DFT results

Q: What does RPBE//rev-vdW-DF2 give for the reaction cyclo[C(CHC)CHCHCHCHCH]* → cyclo[C(CHC)CHCCHCHCH]* + H* on Ru(10-11)?
A: The activation energy from the adsorbed reactant is 1.01 eV.

Task: estimate the r2SCAN meta-GGA result for interstitial Ni in amorphous Al$_2$O$_3$ (charge state 0, ground-state site in each structural model, averaged over models) (remark: this method missed its lab check; a learned potential made the glass).
Answer: nearest-neighbor distance of Ni 1.86 angstrom

Task: estimate the LAK on r²SCAN geometries result for a Zn atom (bonded to 4 O; 3.53 Å from the defect) at an O vacancy holding two H (charge 0; as two H on metals; the missing O was bonded to 2 In and 1 Zn; nearest metals In at 2.0 Å, Zn at 2.1 Å, In at 2.1 Å, Zn at 3.6 Å and Zn at 3.6 Å) in InGaZnO$_4$ (amorphous, low density, 5.53 g/cm³) (remark: such values missed their lab check; a learned potential made the glass).
Answer: ⁶⁷Zn NQCC (C_Q) 36.4 MHz

Task: estimate the B2GP-PLYP-D3(BJ)//ωB97X-D3(BJ) result for the dissociation of SeO$_2$Cl into SeOCl and O in the gas phase (remark: not checked against measurements).
Answer: energy required to break the bond at T = 0 K 2.37 eV

Task: estimate the r²SCAN-D4//ωB97X-D3(BJ) result for gaseous HfCl2(NMe2)2 (name: dichlorobis(dimethylamido)hafnium) (remark: not checked against measurements).
Answer: vertical ionization potential 8.09 eV, adiabatic ionization potential 7.51 eV, electron affinity (adiabatic) 0.18 eV and anion VDE 1.18 eV

Task: estimate the HSE06 hybrid DFT result for lutetium rhodium germanide (LuRhGe) (space group Pnma) (at the r2SCAN equilibrium geometry, lattice constants ordered b < a < c).
Answer: areal ballistic conductance for transport normal to the (001) plane 0.237 ×10¹⁵ S/m², areal ballistic conductance for transport normal to the (100) plane 0.233 ×10¹⁵ S/m², areal ballistic conductance for transport normal to the (010) plane 0.324 ×10¹⁵ S/m², areal ballistic conductance for transport normal to the (110) plane 0.301 ×10¹⁵ S/m², areal ballistic conductance for transport normal to the (101) plane 0.254 ×10¹⁵ S/m² and areal ballistic conductance for transport normal to the (011) plane 0.320 ×10¹⁵ S/m²

Q: What does HISS + transition-state theory with a kT/h prefactor give for a dangling bond on an In atom bonded to two As and one O, close to the interface of In-terminated InAs(001) with HfO$_2$ (0.3 Å into the InAs from interface 1, the upper cation-terminated (001) face of InAs against HfO2, total charge +1, reaction: In-H + H on an anion → bare In + H2) (remark: one path at one site in one model; an end point may not be fully relaxed; not checked against measurements)?
A: The log10(k$_f$/s⁻¹) with zero-point energy correction at 125 °C is 2.2 and the log10(k$_f$/s⁻¹) with zero-point energy correction at 400 °C is 6.8.

Task: estimate the transition-state theory on r²SCAN+rVV10 result for the reaction Si-N + NH3 → Si-NH2 + H-N of one molecule with one Si-N bond in amorphous-phase Si$_2$N$_2$O (attack on Si bonded to 2 O and 2 N, at one 1.76 Å bond chosen for a low-energy TS, the leaving N linking 3 Si with angles of 116° and 130° to that bond) (remark: not checked against measurements; a learned potential made the glass; may be several orders of magnitude too high; rough, as the saddle's unstable mode wasn't resolved; no tunnelling or back reaction).
Answer: log10 of the rate constant in s⁻¹ from the pre-reaction complex at 25 °C 4.0 and decadic logarithm of the rate in s⁻¹, normalised per bond, with the dissolved molecules in equilibrium with 1 bar of gas at 25 °C -4.1